Computed values

cubic TiC (Fm-3m, cubic), sulfur trapped by the titanium vacancy, S environment: 5 Ti + 6 C, off-lattice host C / PBEsol on rescaled r2SCAN geometries (remark: not checked against measurements; the lowest interstitial has a host atom off its site, which may take a high barrier to reach; in the undisturbed crystal it would dissolve less, bind to vacancies much more strongly and perhaps move faster; the lone vacancy reconstructs, with host C displaced off the lattice sites) / binding energy of interstitial S to the vacancy (positive if they attract, without zero-point energy): 3.32 eV / binding energy of interstitial S to the vacancy (positive if they attract, with zero-point energy from r2SCAN): 3.32 eV
cubic Ta (Im-3m, cubic), S at a vacancy trap site, S coordinated by 5 Ta / PBEsol on rescaled r2SCAN geometries (remark: not checked against measurements) / binding energy of interstitial S to the vacancy (positive if they attract, without zero-point energy): 2.92 eV / binding energy of interstitial S to the vacancy (positive if they attract, with zero-point energy from r2SCAN): 2.96 eV
cubic Ni3Si (Pm-3m, cubic), sulfur trapped by the silicon vacancy, S coordinated by 12 Ni / PBEsol on rescaled r2SCAN geometries (remark: not checked against measurements; the small cell strains the interstitial, raising its energy) / binding energy of interstitial S to the vacancy (positive if they attract, without zero-point energy): 5.65 eV / binding energy of interstitial S to the vacancy (positive if they attract, with zero-point energy from r2SCAN): 5.69 eV